crystal & space group & case & method & remark & result \\
\hline
SrAgSF & P4/nmm, #129 & V$_{\mathrm{S}}$ center, in the growth environment that most promotes this defect & r2SCAN with HSE06 band edges & further charges may be stable; The perfect crystal gains by a distortion that a defect or a carrier set off in another calculation, so it is probably unstable at 0 K, and these numbers are for the undistorted form & formation energy in the +2 charge state with the Fermi level at the valence band maximum -0.05 eV; formation energy in the +1 charge state with the Fermi level at the valence band maximum 0.87 eV; formation energy in the 0 charge state with the Fermi level at the valence band maximum 1.79 eV \\
ZnSiAsP & Cc, #9 & C$_{\mathrm{P}}$ center, in the growth environment that most promotes this defect & r2SCAN with HSE06 band edges & - & formation energy in the 0 charge state with the Fermi level at the valence band maximum 2.40 eV; formation energy in the -1 charge state with the Fermi level at the valence band maximum 2.43 eV \\
ordered Hg$_{0.25}$Cd$_{0.75}$S & P$\bar{4}$3m, #215 & Cr$_{\mathrm{Cd}}$ center, in the growth environment that most promotes this defect & r2SCAN+rVV10 with HSE06 band edges & - & formation energy in the +3 charge state with the Fermi level at the valence band maximum 0.56 eV; formation energy in the +2 charge state with the Fermi level at the valence band maximum 0.06 eV; formation energy in the +1 charge state with the Fermi level at the valence band maximum 0.46 eV; formation energy in the 0 charge state with the Fermi level at the valence band maximum 1.51 eV; formation energy in the -1 charge state with the Fermi level at the valence band maximum 3.67 eV \\
NaLaGa$_{4}$S$_{8}$ & Fddd, #70 & V$_{\mathrm{Ga}}$ center, lattice site 32h, frac. coords 0.09 0.3 0.25, in the growth limit where the defect forms most readily & r2SCAN with HSE06 band edges & further charges may be stable & formation energy in the -3 charge state with the Fermi level at the valence band maximum 7.87 eV \\
Ba(PF$_{6}$)F & P$\bar{1}$, #2 & H$_{\mathrm{i}}$ center, in the growth environment that most promotes this defect & r2SCAN with HSE06 band edges & - & formation energy in the +1 charge state with the Fermi level at the valence band maximum -2.98 eV; formation energy in the 0 charge state with the Fermi level at the valence band maximum 2.96 eV; formation energy in the -1 charge state with the Fermi level at the valence band maximum 8.11 eV \\
MgSO4·H2O & C2/c & Zn on Mg's site, in the growth that favours it most & r2SCAN with HSE06 band edges & - & formation energy in the 0 charge state with the Fermi level at the valence band maximum 0.10 eV; formation energy in the -1 charge state with the Fermi level at the valence band maximum 7.55 eV; formation energy in the -2 charge state with the Fermi level at the valence band maximum 14.31 eV \\
Ra$_{2}$SrSe$_{3}$ & P$\bar{3}$m1, #164 & Er$_{\mathrm{Sr}}$ center, in the growth environment that most promotes this defect & r2SCAN+rVV10 with HSE06 band edges & - & formation energy in the +1 charge state with the Fermi level at the valence band maximum -2.31 eV; formation energy in the 0 charge state with the Fermi level at the valence band maximum 0.61 eV \\
Hg2ZnTe3 & Cc & interstitial H, in the growth that favours it most & r2SCAN+rVV10 with HSE06 band edges & - & formation energy in the +1 charge state with the Fermi level at the valence band maximum 1.10 eV; formation energy in the 0 charge state with the Fermi level at the valence band maximum 1.76 eV; formation energy in the -1 charge state with the Fermi level at the valence band maximum 2.92 eV \\